Calculated properties

Co₅Ti (space group Cmmm, orthorhombic) by r2SCAN+SOC (remark: doubtful) => magnetization M 1.1 μB per atom
Co₅V (space group C2/m, monoclinic) by PBEsol (remark: doubtful) => magnetization M 0.8 μB per atom
AlCu₂Mn Heusler alloy, (110) surface, 8.3 Å thick film by optB86b-vdW => magnetization M 0.9 μB per atom
MgAgAs-type PtErSb by PBEsol => magnetization M 0.9 μB per atom
MnMg₂IBr₅ (space group Cm, monoclinic) by DD-RSH-CAM => magnetization M 0.6 μB per atom
Fe4Co6NiPd5 (space group P-1) by HSE06 => magnetization M 1.7 μB per atom
SnMnS₄ (space group P2/m, monoclinic), two-dimensional structure, 2 layers thick by HSE06 => magnetization M 0.5 μB per atom
ZnCuP₂O₇ (space group C2/c, monoclinic) by B1WC => magnetization M 0.1 μB per atom
H₂CoO₂ (space group P3̄m1, trigonal), two-dimensional structure, 1-layer-thick film by rev-vdW-DF2 => magnetization M 0.6 μB per atom
Ni₃Co₄ (space group Immm, orthorhombic), (100) surface, 4.9 Å thick film by PBEsol => magnetization M 1.3 μB per atom
Ag₆Au₂Mn (space group C2/m, monoclinic), (001) surface, 6.0 Å thick film by EV93 => magnetization M 0.5 μB per atom
Ni3Cu (space group C2/m), (010) surface, 7.4 Å film by HISS (remark: doubtful: the run may have ended in a false, metastable or unconverged electronic or spin state) => magnetization M 0.7 μB per atom
ZnRh₅Fe₄ (space group P4/mmm, tetragonal), (110) surface, 8.4 Å thick film by r2SCAN => magnetization M 1.8 μB per atom
Ga₂MnMg₆ (space group P6̄2m, hexagonal), (101̄0) surface, 13.9 Å thick film by r2SCAN (remark: not the ground state) => magnetization M 0.4 μB per atom
Ni₄PdCo₂ (space group R3m, rhombohedral) by r2SCAN => magnetization M 1.0 μB per atom
Au₅Ti₃ (space group P4/mmm, tetragonal), (110) surface, 7.2 Å thick film by r2SCAN => magnetization M 0.5 μB per atom
V₂Hf₂C₃ (space group C2/m, monoclinic), (001) surface, 10.0 Å thick film by HSE06 => magnetization M 0.2 μB per atom
NpSe₃ (space group P2₁/m, monoclinic), two-dimensional structure, 1-layer-thick film by PBEsol+D4 => magnetization M 0.8 μB per atom
Cu₃Ni₈ (space group C2/m, monoclinic) by r2SCAN => magnetization M 0.4 μB per atom
FePt5 (space group P-62m), (10-10) surface, 12.4 Å film by HSE03 => magnetization M 1.0 μB per atom
ZnAgGd₂ (space group P4/mmm, tetragonal), (110) surface, 5.1 Å thick film by r2SCAN => magnetization M 4.1 μB per atom
NiFe₄, (101̄1)-oriented slab, ~8 Å slab cut parallel to {733} of the cubic parent structure, with Ru occupying the outermost Fe sites by GAM => magnetization M 2.2 μB per atom
CmPd3, (111) film, about 7 Å thick, with Hf for the outermost Cm by HSE06 => magnetization M 0.6 μB per atom
CoFeMn₂C₄ (space group C2, monoclinic) by PBEsol => magnetization M 0.1 μB per atom